Calculated properties

We ran a mean-field microkinetic model on r²SCAN+rVV10//rev-vdW-DF2 (worse than guessing on published processes) on thermal atomic layer deposition of Ni on Ni(111) from Ni(CH2CHCH2)2 and N2H4, with Ni(CH2CHCH2)2 dosed first (doses: 10 Pa for 2 s then 100 Pa for 10 s, with 5 s purges) (remark: this model missed its lab check; the model has no sink for the precursor's carbon, so any that stays limits growth; saturation is unsure, as dense layers rebuild the surface) and found that its minimum ALD-window substrate temperature (50–400 °C scanned) is 300 °C.

When the reaction Cu(hfac)(cod)* → Cu(cod)* + hfac* on Al/Cu-terminated θ-CuAl2(101) (cod: 1,5-cyclooctadiene, hfac: hexafluoroacetylacetonate) is calculated with harmonic transition-state theory on r²SCAN+rVV10//rev-vdW-DF2 (remark: the same calculation in rev-vdW-DF2 missed its lab check on barriers; it probably has a faster way to split), the log10 of the forward rate constant in s⁻¹ at 200 °C is 7.8, the log10 of the forward rate constant in s⁻¹ at 300 °C is 8.8, the log10 of the forward rate constant in s⁻¹ at 400 °C is 9.5 and the log10 of the reaction probability per gas-surface collision at 300 °C is 0.0.

When a shorted capacitor of wurtzite Ga0.67Sc0.33N (0001) between Si-ended CoSi2(111) electrodes (8 cation planes thick, ordered alloy with zigzag chains of the rarer cation, fluorite-type CoSi2 strained to fit the film, abrupt single-domain model, planes counted from the interface that the polarization points away from) is calculated with r²SCAN+rVV10 (remark: not checked against measurements), the layer-resolved out-of-plane cation–anion polar shift (cation layer 7) is 0.59 Å and the layer-resolved out-of-plane cation–anion polar shift (cation layer 8) is 0.65 Å.

We ran HSE06 + one-dimensional multiphonon theory on N on O's site in monoclinic ZrO2 (space group P21/c) (on the O site with 3 Zr neighbours at a mean 2.09 Å, net spin 0 μB at charge +3 and 1 μB at charge +2, in a metastable form at charge +2) (remark: one charge is never the lowest (negative U); the spin is unsure; a lower electronic state was found; the carrier changes its orbital on the way; one vibration describes it poorly; from an extrapolated curve; near or past the s-wave limit, so it only shows fast capture; such values missed their lab check badly, and real capture can be far faster) and found that its direct MPE electron capture cross section at room temperature (initial charge +3) is 2.5e-13 cm², its direct MPE electron capture cross section at 150 K (initial charge +3) is 4.7e-13 cm², its direct MPE electron capture cross section at 450 K (initial charge +3) is 1.7e-13 cm², its direct multiphonon electron capture coefficient at room temperature for the defect in charge state +3 is 1.7e-06 cm³/s and its E_a of the electron capture cross section around 300 K, defect initially in charge state +3 is -0.02 eV.

We ran DFT (r2SCAN) on As at the coincidence interface of Cu(111) with bcc Ta(110) (1 solute per 0.78 nm², 14:10 surface unit cell match, twist angle 10.2°, Ta strain 3.1% and -2.7%) (remark: not checked against measurements; an idealized interface, with no sites tried inside the Ta) and found that its segregation energy at the most stable site, relative to a substitutional site in bulk Cu (negative = favorable segregation) is -0.64 eV.

When a Pca2_1 HfO2 (101) slab in vacuum (8 cation layers) (polar axis: c, adsorbate: O as peroxide, atoms added per face per cell: 3, cell area: 36 Å²) is calculated with one-shot HSE06 on r²SCAN+rVV10 orbitals and geometries (remark: not checked against measurements; the bare film is only metastable), the change in ionization potential relative to the bare film (from the bulk VBM, averaged over both surfaces) is 1.51 eV.

We ran r²SCAN + T-matrix and Boltzmann transport on chlorine incorporated on the carbon sublattice in 4H-SiC (polytype 4H, hexagonal C lattice position, uncharged, 1 unpaired e⁻, defects at 1E20/cm³) (remark: this method missed its lab check; leaves out scattering by the defect's spin or reorientation) and found that its average defect scattering rate of 2 THz phonons from the force-constant difference alone is 0.14 ns⁻¹, its average defect scattering rate of 3 THz phonons from the force-constant difference alone is 0.88 ns⁻¹, its average defect scattering rate of 4 THz phonons from the force-constant difference alone is 3.6 ns⁻¹, its average defect scattering rate of 6 THz phonons from the force-constant difference alone is 38 ns⁻¹, its average defect scattering rate of 8 THz phonons from the force-constant difference alone is 160 ns⁻¹ and its average defect scattering rate of 12 THz phonons from the force-constant difference alone is 120 ns⁻¹.

We ran DFT (r2SCAN) on Mo substituting for Cu at the Σ5 (210)[001] symmetric tilt grain boundary in fcc Cu (one Mo atom per 0.14 nm² of boundary, pulled along its normal at 0 K with the lateral lattice held, 30-site bicrystal 3.6 Å across at its narrowest with boundaries 12 Å apart) (remark: not checked against measurements) and found that its change in ideal tensile strength relative to the clean grain boundary is 10.1 %.

When the etch step (*CH2)SiF3 + H2O(g) → *CH3 + SiF3(OH)(g) (H2O breaking the last Si-C back bond) on α-cristobalite SiO2(101) slab terminated by 4.9 single Si–OH groups per nm² of surface (in-plane cell area of 1.63 nm²) is calculated with r²SCAN+rVV10 (remark: charges from the smooth valence density), the transition-state Bader charge q of the reacting carbon atom is -1.37 e, the transition-state Bader charge q of the reacting silicon atom is 3.22 e, the transition-state Bader charge q of the reacting oxygen atom is -1.39 e and the transition-state Bader charge q of the reacting hydrogen atom is 0.48 e.

When a single B atom inserted into amorphous Ti60Ni40 (in one cell, at the highest saddle of the easiest endless path, with nearby atoms Ni 1.90, Ni 1.92, Ti 2.19, Ti 2.31, Ti 2.40, Ti 2.41 Å away, without zero-point energy) is calculated with PBEsol on rescaled r²SCAN geometries (remark: not checked against measurements; a site's energy may be too low, if the glass itself settled; a most stable site has a host atom moved to another place, and a lower one may have been missed; a learned potential made the glass), the E_a for diffusion is 1.65 eV.

We ran r²SCAN+rVV10 on rescaled r²SCAN geometries on Cl at a vacancy trap on the Mo sublattice of MoP (space group P-6m2) (Cl neighboring 2 Mo and 6 P, vacancy creation included, reference states: Cl2(g) for added Cl, elemental molybdenum for removed Mo) (remark: not checked against measurements) and found that its heat of solution without zero-point correction is 5.02 eV and its solution energy with zero-point vibrational energy (ZPVE) evaluated at the r2SCAN level is 5.06 eV.

We ran ωB97M-V//r²SCAN+rVV10 on the reaction Si-H* + ZrCp(NMe2)3 → Si-Zr(C5H5)(NMe2)2* + HNMe2 (ligand exchange on a hydrogen-ended surface) on Si0.5Ge0.5(100)(2×1)-H with all dimer atoms singly H-terminated (surface supercell of 1.22 nm²) (remark: not checked against measurements; a lower path may exist; one random arrangement of the alloy) and found that its activation barrier from the adsorbed state is 0.74 eV, its E_TS − E(separated reactants) is -0.05 eV, its reverse barrier from the adsorbed products is 0.87 eV and its overall reaction barrier, maximum energy rise from any state to a subsequent state, including product desorption is 0.74 eV.

We ran r²SCAN + Boltzmann transport with a constant relaxation time on LuPdGe (space group Imm2) (r2SCAN-optimized geometry with lattice parameters a < c < b) (remark: this method missed its lab check on Hall coefficients for a constant mean free path; so anisotropic that a polycrystal's value can lie far from the mean) and found that its ordinary Hall coefficient R_0 at 295 K in a weak field parallel to a (negative for electron-like carriers) is 4.95 ×10⁻¹⁰ m³/C, its ordinary low-field Hall coefficient R_H for B ∥ b at 295 K (negative for electrons) is 13.8 ×10⁻¹⁰ m³/C, its ordinary part of the weak-field Hall coefficient at 295 K for H//c (R_H < 0 if electron-like) is 8.11 ×10⁻¹⁰ m³/C and its direction-averaged ordinary low-field Hall coefficient R_H at 295 K (negative for electrons) is 8.95 ×10⁻¹⁰ m³/C.

When titanium in an interstitial position in Si (charge 0, spin 1, about C3v symmetry, nucleus: Ti with 10 Si at 2.43 to 2.78 Å, part of the defect and with the most spin) is calculated with PBEsol on HSE06 geometries (remark: transition-metal guests' couplings missed their lab check; the ground state is unsure; much of the isotropic part may be the PAW potential's error; the orbital term is left out, and may be large), the isotropic hyperfine parameter a for ⁴⁷Ti is 7.99 MHz.

When Sc on Al's site next to a vacancy of N in wurtzite AlN (space group P63mc) (charge +2, spin 1/2, about Cs symmetry, nucleus: Sc with 3 N at 2.01 to 2.06 Å, part of the defect and with the most spin) is calculated with hybrid DFT (HSE06) (remark: transition-metal guests' couplings missed their lab check), the ⁴⁵Sc HFC principal component A_ii (smallest by absolute value) is 165 MHz, the ⁴⁵Sc A-tensor principal component of intermediate magnitude is 167 MHz, the eigenvalue of the hyperfine matrix A(⁴⁵Sc) with the largest absolute value is 241 MHz and the ⁴⁵Sc hyperfine A_iso (core-polarization term) is -11.3 MHz.

When magnesium incorporated on the tantalum sublattice in Ta2N (space group P-31m) (Δμ_i ≤ 0 and vacancy E_f ≥ 0 as the only bounds on the rich limits, no limits from other compounds) is calculated with optB86b-vdW on r²SCAN geometries (remark: not checked against measurements), the Mg impurity formation energy in the Ta-rich limit, referenced to bulk Mg is 1.08 eV and the Mg impurity formation energy in the N-rich limit, referenced to bulk Mg is -0.47 eV.

When oxygen vacancy in amorphous indium–aluminum oxide (In:Al atomic ratio 2:1) (averaged over sites, Fermi level at E_C, chemical potential from ½O2) is calculated with DD-PBE0 (remark: a learned potential made the glass; not checked against measurements; some of its traps are shallow in r2SCAN, and may ionise in a larger cell), the defect formation energy, q = 0 is 3.72 eV.

When ruthenium in an interstitial position in ordered Ga0.5Al0.5Sb (space group P-4m2) (ordered alloy) is calculated with r²SCAN+rVV10 with HSE06 band edges (remark: a lower state may be missing), the minimum stable charge state is 0.00 e.

When the gas-phase oxidative addition Rh(EtCp) + SiHCl3 → RhH(SiCl3)(EtCp) is calculated with collision theory for hard spheres 5 Å across (remark: not checked against measurements; no saddle was found, and the real rate may be far lower; needs a change of spin, so may be far slower; may be far slower at low pressure), the log10 of the upper limit to the high-pressure rate constant (cm³ molecule⁻¹ s⁻¹) for the singlet pathway at 100 °C is -9.6, the log10 of the upper limit to the high-pressure rate constant (cm³ molecule⁻¹ s⁻¹) for the singlet pathway at 200 °C is -9.6, the log10 of the upper limit to the high-pressure rate constant (cm³ molecule⁻¹ s⁻¹) for the singlet pathway at 300 °C is -9.5 and the log10 of the upper limit to the high-pressure rate constant (cm³ molecule⁻¹ s⁻¹) for the singlet pathway at 400 °C is -9.5.

We ran r²SCAN+rVV10//rev-vdW-DF2 on the reaction Ni(Cp)* + H* → Ni* + CpH* on Ni/Si-terminated NiSi(010) (axes b < a < c) (remark: this method puts whole depositions too far uphill) and found that its ΔE of reaction with adsorbates at infinite separation is -0.28 eV.

We ran binary-encounter-Bethe (BEB) theory on G0W0 levels//ωB97X-D3(BJ) on gaseous C(OH) (name: hydroxocarbon) (remark: this method missed its lab check) and found that its peak total electron-impact ionisation cross-section is 3.87 Å².

We ran DFT (PBEsol) on the band of the bend of GeH bonded to B and two Ge (mixed with the rock of BH2 bonded to two Ge; the higher in wavenumber of 2 such; one mode per cell) at the reacting site after the step BH3(g) → BH2* + H* (at the two atoms of one dimer (bare Ge and bare Ge)) on pristine Ge(001)(2×1) (simulation cell of 2.6 nm²) (remark: not checked against measurements; other bonds also changed, which the equation doesn't show; the product may have lower forms) and found that its integrated IR absorption intensity per cell, polarised along the surface normal is 0.0 km/mol.

We ran ωB97M-V/C-PCM//B3LYP-D4 on the wet-etch scission of the Si-O bond in the silicon oxynitride cluster Si(NH2)2(OH)-OSiH3 by HF plus HCl (with 3 extra water molecules treated explicitly, 1 mol L⁻¹ preassembled etchant, via an associative pathway) (remark: this method missed its lab check; probably overstates the barrier, as another protonated group would leave first; another path, with a much lower barrier, may be taken instead) and found that its ΔG‡(25 °C, largest rise from reactants or any earlier minimum) is 33.5 kJ mol⁻¹ and its log10 of the pseudo-first-order Eyring rate constant per bond in s⁻¹ at 25 °C and 1 mol/L preassociated etchant is 6.9.

When a 3-atom Bi nanocluster on W(110) with O occupying threefold hollows in a (2×1) superstructure at 50% of a monolayer (minimum-energy configuration found, non-reacted with the surface) is calculated with r²SCAN+rVV10 (remark: this method missed its lab check), the E_b = [n E_adatom/slab − E_cluster/slab − (n − 1) E_slab]/n is -0.04 eV, the ΔE for detaching one adatom to infinite separation on the surface is -0.05 eV and the mean adsorption energy per atom relative to free atoms (positive = exothermic) is 2.96 eV.